DFT results

| formula | symmetry | case | theory | remark | result |
|---|---|---|---|---|---|
| VPtGa | Cmcm | - | r2SCAN | - | a-axis length 4.339 Å; unit-cell parameter b 7.596 Å; c-axis length 5.380 Å |
| trigonal VTaC2 | P3, no. 143 | substitutional niobium on the tantalum site (Nb_Ta) (site 3 of 3), 1 out of 9 | optB88-vdW | doubtful: it includes the strain energy of another functional's geometry | ΔE_sub 0.23 eV |
| monoclinic ZrPd6Au2 | C2/m, no. 12 | (100) surface plane, 12.6 Å thin film | HISS | - | N(E) within ~0.2 eV of E_F 0.253 states/eV per atom |
| orthorhombic Ce2Cu2O2TeS | Imma, no. 74 | - | PBEsol | - | ΔE_f -1.87 eV per atom |
| L12 titanium trialuminide | Pm-3m, no. 221 | substitutional iron on the aluminum site (FeAl), 1 out of 24 | HISS | - | N(E) within ~0.4 eV of E_F 0.366 states/eV per atom; spin polarization around the Fermi energy -1.48 %; highest spin moment of any atom 2.868 μB |
| VNi2Ge | - | slab cut parallel to the (010) plane, roughly 8 angstroms thick, using the ordered phase's crystallographic axes, outermost nickel atoms replaced by platinum | r2SCAN | - | N(E) within ~0.2 eV of E_F 0.667 states/eV per atom |
| tetragonal Mg4HfZrFe2Rh8 | I4/mmm, no. 139 | - | r2SCAN | - | N(E) within ~0.4 eV of E_F 0.257 states/eV per atom; spin polarization around the Fermi energy 2.80 %; highest spin moment of any atom 3.429 μB |
| Rb2TeO2F4 | C2/m | (110) surface, 10.4 Å film | HSE06 | - | electron affinity (EA) 1.67 eV |